Pt₂In₃ (P3̄m1) by r2SCAN meta-GGA => rigidity modulus 47 GPa, Young's modulus (Y) 126 GPa
Sr₁₅LaBiCr₁₅O₆₄ (P4̄), compare: mixture by PBEsol against the same mixture relaxed again => PBEsol decomposition energy ΔE_decomp (compound minus competing-phase mixture) 32 meV atom⁻¹
Y5TaN6 (P63/mmc) by r2SCAN meta-GGA => specific surface energy of the easiest face in its most favourable termination 2.10 J/m², work function ϕ of the energetically favoured termination of the easiest-to-form crystal face 3.35 eV
Y₂Cu₂O₂(OH)SeS (R3m) by r2SCAN+D4 => K0 83 GPa
Ni₅CuP₄ (I4̄m2) by r2SCAN meta-GGA => K0 155 GPa
Rb₂SrSnO₄ (I4̄) by HSE06 hybrid DFT => calculated minimum direct band gap 4.10 eV, density 4.13 g/cc, energy relative to the most stable decomposition products 38 meV atom⁻¹
LaPtSb (F4̄3m) by r2SCAN meta-GGA => heat of formation -1.30 eV per atom
Na₃CuTa₃NbO₁₂(101̄1) (R3) by r2SCAN meta-GGA => surface energy σ 0.99 J/m²
Bi₂Be₂SiO₇ (P4̄2₁m) by a fit to the RPA's screening (on r2SCAN's bands) => range-separation parameter μ 1.37 Å⁻¹
Y₄PI₅ (C2/m) by r2SCAN+rVV10 => rigidity modulus 21 GPa, Young's modulus (Y) 53 GPa
Sc₆Nb₁₂C₁₇ (P3̄1m) by r2SCAN meta-GGA => calculated electronic band gap 0.00 eV
CaCo2NiB2 (Cmmm), no spin by r2SCAN meta-GGA => volume 10.7 A^3/atom
Ba₁₈AgN₆F₁₇(100) (P1) by r2SCAN meta-GGA => surface energy σ 0.24 J/m²
Ra₄TiO₆ (R3̄c) by r2SCAN meta-GGA => heat of formation -2.86 eV per atom
PtCu₂Be₈Zn(011̄2) (R3m) by r2SCAN meta-GGA => surface energy σ 2.11 J/m²
YZrAl (I4/mmm) by r2SCAN meta-GGA => rigidity modulus 37 GPa, Young's modulus (Y) 94 GPa
TmAuS₂ (Pnma) by r2SCAN meta-GGA => heat of formation -1.51 eV per atom
La2TeS2 (I-42d) by r2SCAN+rVV10 => net magnetic moment μ 0.00 μB/atom
BaAg₂SiS₄ (I4̄2m) by r2SCAN meta-GGA => density 4.58 g/cc, energy relative to the most stable decomposition products -26 meV atom⁻¹, cohesive energy of the solid 4.10 eV per atom
ZnCrP₂S₆ (P2₁) by r2SCAN+rVV10 => heat of formation -0.54 eV per atom
Pr₃Nd₂Pt₂Bi (I4̄2m) by r2SCAN meta-GGA => density 9.33 g/cc, energy relative to the most stable decomposition products 25 meV atom⁻¹, N(EF) 0.84 per eV per atom
TiTa₂(101) (P4₂/mnm) by r2SCAN meta-GGA => surface energy σ 2.37 J/m²
InGeAsO₆ (P321) by DD-r2SCANH with spin-orbit coupling => calculated electronic band gap 4.88 eV
ZnScGaO₄ (P2/m) by r2SCAN meta-GGA => K0 176 GPa